Simulation summary

Crystal; Symmetry; Case; Method; Surface formation energy [J m-2]
cubic RhCo8S8(110) surface; #225; outermost layer half a layer of Co4S4, subsurface Co4RhS4; DFT-r2SCAN; 1.15
orthorhombic IrSr(110) surface; #63; outermost layer Sr, subsurface Ir; DFT-r2SCAN; 0.88